Calculated properties

compound, symmetry, case, functional, result, observed
InCu2ZrY, P42/mnm, -, r2SCAN meta-GGA, net magnetization 0.0 Bohr magnetons per atom, -
Cu2Na2Si4O11, P-1, -, GGA-PBE, net magnetization 0.0 Bohr magnetons per atom, -
VAl2BO6, Pnma, -, r2SCAN+U, crystal density 4.03 g cm⁻³; energy relative to competing phases 9 meV/atom, -
V2O3F4, Ima2, -, r2SCAN+U, crystal density 3.07 g cm⁻³; energy relative to competing phases 6 meV/atom, -
Ta2CAs, P63/mmc, -, r2SCAN meta-GGA, formation energy -0.7 eV atom⁻¹, -
Ni2CsTe2, I4/mmm, "double counting: fixed, kelvin: 600", "PBEsol+DMFT at 600 K with a fixed double counting, paramagnetic", paramagnetic DMFT band gap 0.0 eV; correlation-induced mass enhancement calculated with DMFT 1.8; DMFT Sommerfeld coefficient Cel/T per formula unit 24.0 mJ/(mol K²); largest long-lived local moment of the paramagnet along a single axis from dynamical mean-field theory 0.3 μ_B; largest instantaneous local magnetic moment along one axis from DMFT 1.02 μ_B, -
AuAgRb2I6, P21/c, -, r2SCAN+rVV10, net magnetization 0.0 Bohr magnetons per atom, -
PdMnCs2Cl6, P4/mmm, -, r2SCAN+U+rVV10, largest atom-resolved magnetic moment 4.44 μ_B; Js 0.00 T; energy advantage of parallel spin alignment over the best alternative arrangement -66 meV per magnetic atom, -
LiNiF4, P21/c, -, r2SCAN meta-GGA, formation energy -2.4 eV atom⁻¹, -
cubic Ti3Sb, -, -, r2SCAN meta-GGA, largest atom-resolved magnetic moment 0.59 μ_B; Js 0.42 T; magnitude of the spin polarization at the Fermi level 3 %; energy advantage of parallel spin alignment over the best alternative arrangement 14 meV per magnetic atom, -
CdK2SiS4, C222, -, HSEsol, net magnetization 0.0 Bohr magnetons per atom, -
RbLiLu2Te4, R-3m, -, r2SCAN meta-GGA, crystal density 6.18 g cm⁻³; energy relative to competing phases -10 meV/atom; cohesive energy (E_coh) 4.02 eV atom⁻¹, -
alpha-MnS, -, -, GGA-PBE, rigidity modulus 41 GPa; Young's modulus (Y) 105 GPa, -
KSb2, C2/m, -, HSE06 hybrid DFT, computed direct gap Eg^dir 1.05 eV, -
Ag2TeO3, P-3, -, GGA-PBE, net magnetization 0.0 Bohr magnetons per atom, -
CrLi2O4, I-42d, -, r2SCAN+U, formation energy -2.1 eV atom⁻¹, CrLi2O4 (R-3): formation enthalpy = -331.9 kcal/mol (298 K)